## gas-phase dissociation InMe2(SiH3) → InMe2 + SiH3
CCSD(T)//ωB97X-D3(BJ) results
remark: not checked against measurements
BDE at 0 K: 2.67 eV

## zircon-type hafnium silicate, hafnium–oxygen divacancy, most favourable atomic arrangement for each defect charge
HSE06 results
remark: not checked against measurements
(0/-2) charge transition level above the VBM at -1.5% hydrostatic volume change: 1.769 eV
(0/-2) charge transition level above the VBM at +1.5% hydrostatic volume change: 1.689 eV
(0/-2) charge transition level above the VBM at -2% biaxial strain in the (001) plane: 1.793 eV
(0/-2) charge transition level above the VBM at +2% biaxial strain in the (001) plane: 1.683 eV
CTL (0/-2) from the valence band edge at -1% strain, [100] uniaxial loading, most favourable orientation: 1.777 eV
CTL (0/-2) from the valence band edge at +1% strain, [100] uniaxial loading, most favourable orientation: 1.751 eV

## cubic cobalt disilicide in Fm-3m, freestanding 1.63-nm-diameter nanowire oriented along the [110] direction, 63 atoms per unit cell, composition Co21Si42
r²SCAN results
electronic density of states at the Fermi energy, N(EF): 0.372 states/(eV atom)

## amorphous In-Ga-Zn oxide (In:Ga:Zn = 4:1:1), O atom (bonded to 4 In at 2.06 to 2.24 Å), defect-free, quenched sample 1
LAK on r2SCAN geometries results
remark: such values missed their lab check; a learned potential made the glass
NQCC C_Q for ¹⁷O: 1.94 MHz

## clean anatase TiO2(101) surface, ordered monolayer of the sulfonic acid C8H18O3S (R-SO3H → RSO3* + H*, R = octyl, H* on a surface anion), Γ = 3.45 molecules nm⁻², 2/cell
BEEF-vdW on rev-vdW-DF2 geometries results
remark: not checked against measurements
ΔE_rxn per molecule (vs uncoated surface + gas, negative if favourable): -1.90 eV

## gas-phase ion-pair formation e⁻ + SeMe(SH) → Se(SH)⁻ + CH3⁺ + e⁻
CCSD(T)//ωB97X-D3(BJ) results
remark: not checked against measurements
0 K thermochemical threshold energy: 10.21 eV

## bare (0001) face of ruthenium, bis(ethylcyclopentadienyl)ruthenium adsorbed on a full inhibitor layer of hexamethyldisilazane (bound by SiMe3(NHSiMe3) → Si2C6H18N* + ½ H2; 1.9 per nm²), lateral cell area 1.57 nm², under 10 Pa of gas
transition-state theory on optB88-vdW//r2SCAN+rVV10 results
remark: not checked against measurements; with estimated vibrations
common logarithm of the fraction of sites occupied by the intact molecule at equilibrium at 250 °C, disregarding reactions: -6.4

## NH3 adsorbate on TiN(111) with a mixed O/O-H termination (2:1) that completely fills the next-layer N sites, undissociated, 1.08 molecules/nm²
r2SCAN+rVV10 results
remark: not checked against measurements; an idealized termination
adsorbate binding energy Eb (more negative = stronger binding): -0.71 eV

## Au in Fm-3m, slip by 1/6[11-2] on (111)
PBEsol on r2SCAN geometries results
remark: not checked against measurements
unstable SFE with out-of-plane relaxation only: 91.4 mJ/m²
γ-surface energy at the full slip vector, atoms relaxed only perpendicular to the slip plane: 31.5 mJ/m²

## gas-phase dissociative ionization e⁻ + SnMe3(OPh) → SnMe2(OPh) + CH3⁺ + 2 e⁻
B2GP-PLYP-D3(BJ)//ωB97X-D3(BJ) results
remark: not checked against measurements
0 K thermochemical threshold energy: 12.65 eV

## indium zinc oxide (amorphous, 1 In per 1 Zn), O atom (bonded to 2 In and 2 Zn; 2.87 Å from the defect) at an O vacancy (charge 0; the missing O was bonded to 3 In and 1 Zn; nearest metals Zn at 1.9 Å, In at 2.1 Å, In at 2.2 Å, In at 2.7 Å and Zn at 3.3 Å)
LAK on r2SCAN geometries results
remark: such values missed their lab check; a learned potential made the glass; the structure isn't a minimum in HSE06; it may ionize in a larger cell
NQCC C_Q for ¹⁷O: 0.96 MHz

## gaseous Os(OH)2, name: dihydroxoosmium
PBE0-D3(BJ)//ωB97X-D3(BJ) results
remark: not checked against measurements; includes a large, rough spin-orbit shift; a ground state's spin is unsure
vertical first electron affinity: 0.92 eV
adiabatic electron affinity Eea: 1.44 eV

## SiClI2(ads) → SiI2(ads) + Cl(ads) on Si-terminated IrSi(011) (axes b < a < c)
optB88-vdW//rev-vdW-DF2 results
remark: not checked against measurements
reaction energy with each species adsorbed separately: -0.65 eV

## indium gallium oxide (amorphous, 1 In per 1 Ga), O atom (bonded to 3 In and 1 Ga; 2.88 Å from the defect) at an O vacancy holding one H (charge -1; as H on metal; the missing O was bonded to 3 In and 1 Ga; nearest metals Ga at 1.7 Å, In at 1.8 Å, In at 2.5 Å, Ga at 3.6 Å and Ga at 3.7 Å)
r²SCAN results
remark: such values missed their lab check; a learned potential made the glass; metals trap two of the electrons, and in HSE06 such forms are almost never as stable as charge +1
NQCC C_Q for ¹⁷O: 2.75 MHz
EFG asymmetry parameter η: 0.88

## cubic indium(III) oxide, Nb atom occupying an In lattice site, most favourable atomic arrangement for each defect charge
DD-r2SCAN results
remark: not checked against measurements
ΔV_rel (q = +2, EF = EV): -1.8 Å³
ΔV_rel (q = +2, EF = EC): 9.6 Å³
lower bound over defect orientations of the formation energy change per unit tensile biaxial strain in the (001) plane, charge +2, Fermi level at VBM: 15 meV/%
upper bound over defect orientations of the formation energy change per unit tensile biaxial strain in the (001) plane, charge +2, Fermi level at VBM: 29 meV/%
strain derivative of the defect formation energy for uniaxial stress along [110] (tensile strain positive), charge state +2, EF at the VBM, minimum over defect orientations: 0 meV/%
maximum strain derivative of the defect formation energy over orientations, uniaxial tension along [110], charge state +2, Fermi level at the VBM: 11 meV/%

## oxygen vacancy (V_O) close to the interface between amorphous HfO2 and amorphous InGa3Zn2O8, a-HfO2 side, 4.4 Å from interface 1, site with 3 Hf nearest neighbors
HISS results
remark: one site in one model; one charge is only metastable; the defect moves or rebonds away from this site; a lower structure may be missing; the same calculation in HSE06 missed its lab check
Et − Ev (+2/+1), a-InGa3Zn2O8: 6.39 eV
Et − Ev (+2/0), a-InGa3Zn2O8: 5.83 eV

## amorphous InGaZnO_x (In/Ga/Zn molar ratio 1/2/1), Ga atom (bonded to 4 O; 3.56 Å from the defect) at interstitial H (charge -1; as a hydroxyl; nearest metals Zn at 2.3 Å, Ga at 2.4 Å, Zn at 2.9 Å, In at 2.9 Å and Ga at 3.0 Å)
LAK on r2SCAN geometries results
remark: such values missed their lab check; a learned potential made the glass; metals trap two of the electrons, and in HSE06 such forms are almost never as stable as charge +1; includes a lasting rearrangement of the glass
⁷¹Ga quadrupolar coupling constant C_Q: 12.8 MHz

## the transition state of the gas-phase silylation GaF3 + SiH2Cl2 → Ga(SiHCl2)F2 + HF, singlet path
ωB97X-D3(BJ) results
r_H–F (forming bond): 1.21 Å
Mayer bond order (MBO) of the H–F bond being formed: 0.38

## nitrogen adatom on NH-precovered iridium (111) (5.8 × 10¹⁴ NH per cm²), slab cell with a surface area of 1.03 nm²
optB88-vdW//rev-vdW-DF2 results
remark: the same calculation in rev-vdW-DF2 missed its lab check on clean surfaces
energy of formation from NH3(g) and H2(g): 1.19 eV
shift in adsorption energy vs. the clean surface (positive if weaker): 0.67 eV

## Ce-doped polar orthorhombic (Pca2_1) ZrO2 with Ce on 6.25% of cation sites, the dopants filling adjacent cation planes normal to the polar phase's c axis in turn, relaxed lattice, Zr30Ce2O64 simulation cell
HSE06 results
remark: not checked against measurements
mean optical dielectric constant: 4.74

## amorphous SiO2 with 4.1 Si-CH3 groups/nm², C atom (in C3H6O2; bonded to 3 H and C) of reacted EtCOOH (turned into C4H9O2 (with CH3 from the slab, on Si)), θ = 0.69 nm⁻²
PBEsol ΔSCF on r2SCAN+rVV10 geometries results
remark: not checked against measurements; one small patch, and a learned potential made the glass; other products may be lower
core-level C 1s binding-energy shift (relative to C bonded to 3 H and C in gaseous EtCOOH): -1.17 eV

## 4H-silicon carbide in P6_3mc, antisite C on the Si sublattice complexed with a P atom occupying a Si lattice site, 4H polytype, charge +1, C1 symmetry, local vibrational mode: the 3rd highest of 7, mostly of atoms other than the defect's C and P, in a phonon gap
r²SCAN results
kinetic-energy fraction of the mode carried by the higher-contributing of 2 C atoms 1.68 Å from the defect's C: 0.21
fractional contribution to the mode kinetic energy from a C neighbour 1.84 Å away from the P of the defect: 0.16
fraction of the mode's kinetic energy on one C atom 1.67 Å from the defect C atom: 0.10
fraction of the mode's kinetic energy on one C atom 1.72 Å from the defect C atom: 0.06
fractional contribution to the mode kinetic energy from the lesser contributor of 2 carbon atoms 1.68 Å from the defect's carbon: 0.04
fractional contribution to the mode kinetic energy from a C neighbour 1.82 Å away from the P of the defect: 0.02

## the aqueous oxidation of the Si-H bond of Si(GeH3)(SiH3)2-H (a cluster model of SiGe) by H2O2, 3 further explicit waters, etchant at 1 mol/L, one-step oxidation
ωB97M-V/C-PCM//B3LYP-D4 results
remark: this method missed its lab check; the change with temperature is unreliable; B3LYP-D4 and ωB97M-V disagree, so the saddle may be misplaced; probably too high, as this functional overestimates saddles with a long O-O bond
lg(k/s⁻¹) per bond from Eyring theory at 80 °C and c(etchant) = 1 mol/L: -16.5

## oxygen atom adsorbed on an amorphous Al2O3 film surface with 7.2 × 10¹⁴ OH/cm², θ = 0.90 nm⁻²
r2SCAN+rVV10 results
remark: one small patch, and a learned potential made the glass; the surface is metastable, as it has a lower form; at best metastable, as a reacted form is lower in r2SCAN+rVV10; a bond of the surface opens
shortest O(adsorbate)-Al(surface) bond length: 1.93 Å
minimum O–O bond length, adsorbate to surface: 1.49 Å
min. d(H···O), H-bond with surface O-H as the donor: 1.44 Å

## Ag(111) at zero adsorbate coverage, etch step HBr(g) → Br (on 3 Ag) + H (on 3 Ag) (HBr breaking its H-Br bond), 1.15 nm² slab cell
r2SCAN+rVV10 results
zero-point energy correction to the activation barrier, relative to the adsorbed state: -0.09 eV
zero-point energy correction to the transition-state energy, relative to the separated reactants: -0.11 eV
ZPE correction to the adsorption energy before reaction: -0.02 eV
reaction ZPE change, ΔZPE_rxn (product minus separated reactants): 0.00 eV

## gas-phase reaction [Mg(NH2)2]2 → 2 Mg(NH2)2
ωB97M(2)//PBE0-D3(BJ) results
remark: not checked against measurements
heat of dissociation at 298 K: 255.6 kJ mol⁻¹

## gaseous SiBr(OMe), name: bromo(methoxo)silicon
ωB97M-V//ωB97X-D3(BJ) results
Si 3p contribution to the orbital occupied by the extra electron at the optimized anion geometry: 86 %
Br 4p contribution to the orbital occupied by the extra electron at the optimized anion geometry: 6 %
root-mean-square (RMS) radius of the orbital occupied by the extra electron in the geometry-optimized anion: 2.1 Å

## bare (111) face of copper, reaction CH3O3S* → CH3O2S* + O* at a full inhibitor layer of methanesulfonic acid (bound by MeSO3H → CH3SO3* + ½ H2; 5.4 per nm²), in-plane cell area 1.48 nm²
r2SCAN+rVV10 results
remark: other bonds change too
Bader atomic charge of the Cu atom taking part in the reaction, at the transition state: 0.25 e
Bader atomic charge of the S atom taking part in the reaction, at the transition state: 2.40 e
Bader atomic charge of the O atom taking part in the reaction, at the transition state: -0.94 e

## AlH2Cl* → AlH2* + Cl* on Al/Sc-terminated Al3Sc(111)
RPBE//rev-vdW-DF2 results
remark: the saddle has no imaginary mode on a rigid slab
forward activation barrier from the adsorbed reactant: 0.20 eV
apparent activation energy relative to the gas-phase reactant: -1.02 eV

## gas-phase electron–WH5 collision process yielding the WH4⁺ fragment ion, a neutral H atom and 2 free electrons
ωB97M-V//ωB97X-D3(BJ) results
remark: not checked against measurements
0 K thermochemical threshold energy: 11.18 eV

## O-deficient site (V_O) with added N close to the a-Al2O3/a-InGaZn4O7 interface, in the amorphous Al2O3, 0.1 Å away from interface 1
r²SCAN results
remark: one site in one model; shallow levels aren't counted; includes a wider rearrangement of the stack
lowest-formation-energy charge state with the Fermi level at the valence band edge of amorphous InGaZn4O7: 2 e
thermodynamically stable charge state for EF at the a-InGaZn4O7 CBM: -1 e

## gaseous GeH2(NHMe2), name: (dimethylamine)dihydridogermanium
CCSD(T)//ωB97X-D3(BJ) results
remark: not checked against measurements
ionisation energy (vertical): 7.76 eV
adiabatic IE: 7.09 eV
adiabatic EA with the anion optimized to a complex of weakly interacting fragments: 0.18 eV
vertical electron detachment energy of the weakly bound anionic fragment complex: 1.36 eV